First-principles data

Ni2CuAuTe8 [C2/m] by mBEEF => near-Fermi-level density of states (DOS, window half-width ≈ 0.4 eV) 0.526 states/eV per atom
rhombohedral Y4RuCu2Zn [#166] by DFT-HSE06 => calculated E_gap 0.00 eV
tetragonal Pt5CuP [#123], neutral N_{i}, 28-atom supercell by DFT-r2SCAN => largest host-atom relaxation distance 0.686 angstrom
orthorhombic Au3Zn13 [#38], neutral N_{i}, zinc-rich, 32 atoms/cell by DFT (LDA) (remark: doubtful: it includes the strain energy of another functional's geometry) => formation energy E_f -0.25 eV
Mg2AuAg [Fm-3m], Ca substituting for Mg, 1 in 16 by DFT-r2SCAN => near-Fermi-level density of states (DOS, window half-width ≈ 0.4 eV) 0.277 states/eV per atom
orthorhombic PuSb2 (plutonium diantimonide) [#64] by DFT-PBEsol => near-Fermi-level density of states (DOS, window half-width ≈ 0.4 eV) 2.368 states/eV per atom, spin polarisation near the Fermi level 80.48 %, highest spin moment of any atom 4.871 μB
PdNiF6 [R-3], (11-20) surface, 7.4 Å film by HISS => ionisation energy 11.22 eV
Cd2SeTe [Pmm2], neutral Cd vacancy (site 5 of 6), 24-atom cell by DFT-PBEsol (remark: doubtful) => total magnetic moment per cell 0.275 μB, highest spin moment of any atom 0.035 μB
Mn3N2, (101) film, about 11 Å thick, with Cd for the outermost Mn by vdW-DF-C09 => near-Fermi-level density of states (DOS, window half-width ≈ 0.2 eV) 0.690 states/eV per atom, spin polarisation near the Fermi level -24.73 %, highest spin moment of any atom 2.616 μB
monoclinic Ba2LaNbO6 [#12], Sb_{Nb}, 1 in every 4 substituted by DFT-PBEsol => substitution energy E_sub 4.09 eV
monoclinic Sn2S3Se [#5] by DFT-HSE06 => calculated largest energy gap near the Fermi level 2.745 eV, calculated E_gap (HOMO-LUMO) 2.745 eV
trigonal Hf5TiC3N3 [#156], neutral V_{N} (site 1 of 3), pure-element reservoirs, 36-atom supercell by DFT-r2SCAN (remark: doubtful) => formation energy E_f 2.92 eV
LaZrNO2 [Pnma], C substituting for N, 1 in 8 by DFT-r2SCAN => substitution energy E_sub 4.18 eV
monoclinic NiAuSn4 [#14] by DFT (LDA) (remark: doubtful: it includes the strain energy of another functional's geometry) => formation energy per atom -0.05 eV atom⁻¹
cubic Li2PtH6 (lithium hexahydridoplatinate(IV)) [#225], (111) facet, 3.8 Å thick film by DFT-HSE06 => calculated lowest direct band-gap energy E_dir 5.598 eV
CoAuCuSn3 [P-3m1] by r²SCAN+rVV10 => cell volume per atom 18.9 Å³/atom
monoclinic ZrTi3S4Se4 [#8] by vdW-DF-C09 => near-Fermi-level density of states (DOS, window half-width ≈ 0.4 eV) 0.308 states/eV per atom
rhombohedral Au5In [#155] by BLYP => calculated E_gap 0.00 eV
cubic MnNi3Se4 [#215], S_{Se}, 1 in every 16 substituted by GAM => substitution energy E_sub -0.32 eV
hexagonal Hf3Ir2RhAl3(10-10) surface [#189], 12.4 Å thick film by DFT (LDA) (remark: doubtful: it includes the strain energy of another functional's geometry) => surface energy γ 2.64 J/m²
AgBi3O4Br2 [Amm2], neutral O vacancy, 30-atom cell, from the pure elements by DFT (LDA) => formation energy E_f 3.00 eV
BaSrTiMnSe6 [P3m1] by optB88-vdW => near-Fermi-level density of states (DOS, window half-width ≈ 0.4 eV) 0.396 states/eV per atom, spin polarisation near the Fermi level 2.28 %, highest spin moment of any atom 2.773 μB
trigonal HfTi3C2As2 [#156], Ta_{Ti} (site 1 of 3), 1 in every 12 substituted by DFT-r2SCAN => near-Fermi-level density of states (DOS, window half-width ≈ 0.4 eV) 0.505 states/eV per atom
rhombohedral Au2Ag3 [#166] by DFT-PBEsol => lowest optical-branch frequency at the BZ center (negative for an imaginary mode) 36.04 1/cm